Simulation summary

Q: What does PBE+D3(BJ) give for CsO (Fm-3m) (pressure: 1 GPa) (remark: doubtful: it includes the strain energy of another functional's geometry)?
A: The enthalpy relative to the Immm structure is 516.9 meV/atom.